DFT results

1. SnSiGe2(110) slab (I-42d), H-passivated thin film, t = 6.3 Å: HSE06@PBE electron affinity (EA) 3.2 eV
2. InGaSbAs(11-20) slab (R3m), t_film = 6.5 Å: vdW-DF2 electron affinity (EA) 4.5 eV
3. GaN, slab cut parallel to the (10-10) plane, thickness ≈ 8 Å: DFT (PBEsol) electron affinity (EA) 4.1 eV
4. RbKCl2(110) slab (P4/mmm), t_film = 9.8 Å: DFT (PBE) electron affinity (EA) 1.3 eV
5. GaAlNAs(11-20) slab (P3m1), t_film = 3.6 Å: DFT (PBE) electron affinity (EA) 3.3 eV
6. AlN(11-20) slab, t_film = 4.7 Å: HSE06@PBE electron affinity (EA) 3.0 eV [lab value: AlN (P63mc): electron affinity 1.9 eV]
7. NaBS2 (P21/c), (110) surface, 8.5 Å film: SCAN electron affinity (EA) 2.9 eV
8. SnO (Pmn21), two-dimensional crystal, 1 ML: optB88-vdW electron affinity (EA) 3.0 eV [lab value: SnO (P4/nmm): electron affinity 3.8 eV (printed film about 4 nm thick, UPS)]